Computed values

Task: estimate the r²SCAN molecular dynamics result for the recoil ejection of N from the surface of rearranged form of bare β-Si3N4(0001) (kick along the outward normal to the N atom, which has 3 N-Si bonds to the surface and lies 0.46 Å below the highest atom, 1.50 nm² cell at 0 K, one trajectory after a recoil of 11.79 eV).
Answer: force pulling the N back (at 4.33 fs) 5.56 eV/Å, force pulling the N back (at 9.3 fs) 6.90 eV/Å, force pulling the N back (at 14.44 fs) 5.01 eV/Å, force pulling the N back (at 22.12 fs) 2.74 eV/Å, force pulling the N back (at 33.04 fs) 1.69 eV/Å and force pulling the N back (at 48.13 fs) 0.73 eV/Å

Task: estimate the r²SCAN molecular dynamics result for the recoil ejection of N from the surface of pristine (10-10) facet of AlN (kick 50° from the outward normal at a random open azimuth to the N atom, which has 3 N-Al bonds to the surface and is outermost, 0.93 nm² cell at 0 K, one trajectory after a recoil of 10.58 eV).
Answer: force pulling the N back (at 88.5 fs) 0.24 eV/Å

Q: What does r²SCAN molecular dynamics give for the recoil ejection of N from the surface of pristine (100) facet of TiN (kick 25° from the outward normal at a random open azimuth to the N atom, which has 5 N-Ti bonds to the surface and is outermost, 0.71 nm² cell at 0 K, one trajectory after a recoil of 11.89 eV)?
A: The force pulling the N back (at 53.1 fs) is 0.52 eV/Å and the force pulling the N back (at 69.18 fs) is 0.22 eV/Å.